Simulation summary

- crystalline Tc3Pt on amorphous HfO2 with 7 O/nm² between them: r²SCAN with HSE06 band edges (remark: a learned potential made the glass; doubtful) E_F − E_v at the interface 2.54 eV
- Pt3Hf on amorphous HfO2: r²SCAN with HSE06 band edges (remark: a learned potential made the glass; doubtful) E_F − E_v at the interface 3.359 eV
- Be3Au on amorphous HfO2: r²SCAN with HSE06 band edges (remark: a learned potential made the glass; doubtful) E_F − E_v at the interface 4.291 eV
- TaSi/Al2O3 interface: r²SCAN with HSE06 band edges (remark: a learned potential made the glass; doubtful) E_F − E_v at the interface 4.282 eV
- amorphous Al0.6P0.4O1.16N0.5 on GaN: r²SCAN with hybrid band edges (remark: a learned potential made the glass) valence band offset (barrier for holes) 0.273 eV
- TiN(110) contact to 1L Bi2Se3: r²SCAN+rVV10 with HSE06 band edges (remark: the sheet didn't stay whole; this method failed a lab check: a barrier's change between two contacts, against spectra) E_F − E_v at the interface 1.428 eV
- Y3Cd on amorphous Al2O3: r²SCAN with HSE06 band edges (remark: a learned potential made the glass; doubtful) E_F − E_v at the interface 4.891 eV
- cubic LaMg2(110) on a cubic Bi4Si3O12(110) substrate: r²SCAN+rVV10 with HSE06 band edges (remark: this method failed a lab check: a barrier's change between two metals on one substrate) E_F − E_v at the interface 3.30 eV
- crystalline V3Ag/Al2O3 interface, with 7 O/nm² at the interface: r²SCAN with HSE06 band edges (remark: a learned potential made the glass; doubtful) E_F − E_v at the interface 4.132 eV
- crystalline W3ZrC4 on amorphous Al2O3 with 4.5 O/nm² between them: r²SCAN with HSE06 band edges (remark: a learned potential made the glass; doubtful) E_F − E_v at the interface 4.122 eV
- largely disordered Zn3Zr/HfO2 interface, with 4.5 O/nm² at the interface: r²SCAN with HSE06 band edges (remark: a learned potential made the glass; doubtful) E_F − E_v at the interface 3.973 eV
- crystalline WAlC2/Al2O3 interface, with 4.5 O/nm² at the interface: r²SCAN with HSE06 band edges (remark: a learned potential made the glass; doubtful) E_F − E_v at the interface 4.10 eV
- Pd(100) contact to 1L BiOI: r²SCAN+rVV10 with HSE06 band edges (remark: this method failed a lab check: a barrier's change between two contacts, against spectra) E_F − E_v at the interface 2.303 eV
- V3Sc on amorphous Al2O3: r²SCAN with HSE06 band edges (remark: a learned potential made the glass; doubtful) E_F − E_v at the interface 4.843 eV
- tetragonal MoSi2(001) on a cubic PbS(100) substrate: r²SCAN+rVV10 with HSE06 band edges (remark: this method failed a lab check: a barrier's change between two metals on one substrate) E_F − E_v at the interface 0.26 eV
- CoPt/SiO2 interface: r²SCAN with HSE06 band edges (remark: a learned potential made the glass; doubtful) E_F − E_v at the interface 4.409 eV
- crystalline Hf3MoN4/ZrO2 interface, with 7 O/nm² at the interface: r²SCAN with HSE06 band edges (remark: a learned potential made the glass; doubtful) E_F − E_v at the interface 3.198 eV
- SiO2 on a Ge0.5Si0.5(001) substrate: r²SCAN with dielectric-dependent hybrid r²SCAN band edges (remark: a learned potential made the glass; this method missed its lab check) valence band offset (barrier for holes) 5.75 eV, IPE threshold 3.92 eV
- crystalline Ta3MoN4/HfSiO4 interface, with 7 O/nm² at the interface: r²SCAN with HSE06 band edges (remark: a learned potential made the glass; doubtful) E_F − E_v at the interface 2.958 eV
- crystalline Mo3Pb on amorphous Al2O3 with 2 O/nm² between them: r²SCAN with HSE06 band edges (remark: a learned potential made the glass; doubtful) E_F − E_v at the interface 4.187 eV
- Er0.6La0.4O1.5 on a 4H-SiC substrate: r²SCAN with hybrid band edges (remark: a learned potential made the glass; 4f levels left out) valence band offset (barrier for holes) 2.048 eV
- amorphous Lu2O3 on GaN: r²SCAN with hybrid band edges (remark: a learned potential made the glass) valence band offset (barrier for holes) 1.10 eV
- crystalline Ni3Ir/ZrO2 interface: r²SCAN with HSE06 band edges (remark: a learned potential made the glass; doubtful) E_F − E_v at the interface 3.168 eV
- crystalline Ti3WC4/Al2O3 interface, with 4.5 O/nm² at the interface: r²SCAN with HSE06 band edges (remark: a learned potential made the glass; doubtful) E_F − E_v at the interface 4.276 eV